First-principles data

| compound | space group | case | expt. | theory | result |
|---|---|---|---|---|---|
| trigonal TiV3C2As2 | P3m1 | - | - | DFT (r2SCAN) | net magnetic moment 0.00 μB per atom |
| monoclinic Rb2InGe4As7 | Cm | - | - | DFT (r2SCAN) | density 4.54 g/cm³; energy above competing phases 36 meV/atom; cohesive energy 3.08 eV/atom |
| rhombohedral Li6Pt2Cu | R-3m | - | - | DFT (r2SCAN) | net magnetic moment 0.00 μB per atom |
| hexagonal CaGa2P2 | P63/mmc | - | - | DFT (r2SCAN) | electronic permittivity by r2SCAN 10.42 |
| monoclinic PrCuSe2 | P21/c | - | - | DFT (r2SCAN) | density 6.58 g/cm³; energy above competing phases -10 meV/atom |
| Sc5Mo2 | I4/mmm | - | - | DFT (PBEsol) | bulk modulus 78 GPa |
| tetragonal CaPdBi2 | P4/nmm | - | - | DFT (r2SCAN) | volume 26.3 Å³ per atom |
| rhombohedral MgCN2 | R-3m | - | formation enthalpy = -60.3 kcal/mol (298 K) | HSEsol | formation energy -0.68 eV per atom |
| tetragonal ordered ZnSe0.2S0.8 | I-4m2 | - | - | DD-RSH-CAM with spin-orbit coupling | computed excess of the least direct gap over the band gap by DD-RSH-CAM 0.00 eV |
| orthorhombic Mn11Ge8 | Pnma | (001) surface | - | DFT (r2SCAN) | adsorption energy of whole H2O in r2SCAN -0.83 eV |
| cubic Y8NbPd7Bi8 | F-43m | (100) surface | - | DFT (r2SCAN) | work function 3.58 eV |
| monoclinic SrGa2As2 | P2/m | - | - | a learned potential, on slabs that it relaxed and DFT didn't | mean surface energy of the equilibrium shape, from slabs that a learned potential relaxed and DFT didn't 0.60 J/m²; share of the equilibrium shape on its main form of face, from slabs that a learned potential relaxed and DFT didn't 66 %; flatness of the equilibrium shape, from slabs that a learned potential relaxed and DFT didn't 1.07; elongation of the equilibrium shape, from slabs that a learned potential relaxed and DFT didn't 1.13; sphericity of the equilibrium shape, from slabs that a learned potential relaxed and DFT didn't 0.806 |